A15 triniobium aluminide by r2SCAN+rVV10 => Nb spin moment 0.00 Bohr magnetons